Calculated properties

- AcCuCl4 (space group I41/a): r2SCAN+rVV10 ⟨q_Bader⟩(Cu) 0.69 e, ⟨q_Bader⟩(Ac) 2.26 e, ⟨q_Bader⟩(Cl) -0.74 e